## B2PbSe4 in #97, (100)-oriented surface, 14.8 Å thick layer
r2SCAN+rVV10 results
ionization energy: 5.75 eV

## AuCsSSe2 in #15, (001)-oriented surface, 7.0 Å thick layer
HSE06 results
ionization energy: 5.37 eV

## Pb4CdS5 in Immm, (100) surface, 4.1 Å film
HISS results
remark: doubtful: the cells may differ in a second way, such as a distortion that only some of them made, so their differences needn't come from the stated change
ionization energy: 5.58 eV

## Hf5S6Se4 in C2/m, sheet, 2 layers
HISS results
ionization energy: 6.89 eV

## GeO4Ti in #119, (100)-oriented surface, 7.4 Å thick layer
LDA results
ionization energy: 7.56 eV

## GeSbTe in #52, nanosheet, number of layers: 2
HSE06+D3(BJ) results
ionization energy: 5.41 eV

## Bi2F2OSr2Ti2 in #139, (100)-oriented surface, 4.1 Å thick layer
LDA results
ionization energy: 3.29 eV

## lead(IV) oxide, slab cut parallel to the (110) plane, ~9 Å thick
r²SCAN results
ionization energy: 7.08 eV

## Sn3Ge2Se10 in C2/m, sheet, 1 layer
PBEsol+D3(BJ) results
ionization energy: 5.71 eV

## HfSSe3Sn, neutral vacancy on the Se sublattice (site 3 of 3) in a sheet, 24-atom host supercell
r²SCAN results
remark: doubtful
ionization energy: 6.01 eV

## tin sulfide (Sn5S6) in #12, (010)-oriented surface, 11.2 Å thick layer
optB86b-vdW results
ionization energy: 5.04 eV

## Ca4InSb in P4/mmm, (101) surface, 12.9 Å film
PBEsol results
ionization energy: 1.46 eV

## SnPO3F in P21/c, sheet, 1 layer
r2SCAN+rVV10 results
ionization energy: 6.93 eV

## I6Pb5S2 in #12, nanosheet, number of layers: 3
vdW-DF3-opt2 results
ionization energy: 5.99 eV

## magnesium cadmium chloride (MgCd2Cl6), neutral vacancy on the Cl sublattice (next to 3 Cd) in a sheet, 27-atom host supercell
MS1 results
remark: doubtful
ionization energy: 5.46 eV

## Ga2In3P4Sb in #160, (11-20)-oriented surface, 8.2 Å thick layer
PBEsol results
ionization energy: 5.06 eV

## manganese disulphide in #164, nanosheet, 1 monolayer
r2SCAN+rVV10 results
ionization energy: 5.99 eV

## Si in P21/m, (001) surface, 15.7 Å film, hydrogen-capped
PBEsol results
ionization energy: 4.25 eV

## AsIn5P4 in #166, (11-20)-oriented surface, 3.9 Å thick layer
HSE06 results
ionization energy: 4.78 eV

## quartz (silicon dioxide) in #154, (0001)-oriented surface, 7.3 Å thick layer
r²SCAN results
ionization energy: 8.77 eV
measured: SiO2 (amorphous): ionisation energy = 9.4 eV

## AsBaCaF, slab cut parallel to the (101) plane, approximately 8 Å thick, indexed in the unit cell of the ordered structure
PBEsol results
ionization energy: 3.45 eV

## zinc tantalate in #44, (100)-oriented surface, 8.4 Å thick layer
r²SCAN results
ionization energy: 7.20 eV

## AuClFrI2 in #139, (100)-oriented surface, 4.1 Å thick layer
r²SCAN results
ionization energy: 5.73 eV

## TiMnO4 in I-4m2, (100) surface, 3.7 Å film
vdW-DF-C09 results
ionization energy: 6.22 eV

## platinum(IV) sulfide, nanosheet
r²SCAN results
ionization energy: 6.64 eV

## silver zinc indium sulfide (Ag2ZnIn2S5) in #8, (010)-oriented surface, 6.0 Å thick layer
PBEsol results
ionization energy: 5.00 eV

## Ag2MgS4Si in #121, (100)-oriented surface, 5.5 Å thick layer
HSE06 results
ionization energy: 6.50 eV

## La2ScTiO6 in P21/c, (010) surface, 11.3 Å film
HSE06 results
ionization energy: 3.68 eV

## magnesium mercury zinc sulfide (MgHg2ZnS4) in #160, (11-20)-oriented surface, 8.0 Å thick layer
HISS results
ionization energy: 6.89 eV

## Ca2W2N5 in C2/m, (110) surface, 14.0 Å film
HSE06 results
ionization energy: 1.89 eV

## ZnGePAs in Cc, (010) surface, 15.7 Å film
r2SCAN+D3(BJ) results
ionization energy: 5.30 eV

## CdMgSSe in #6, (010)-oriented surface, 14.6 Å thick layer
PBEsol results
ionization energy: 6.10 eV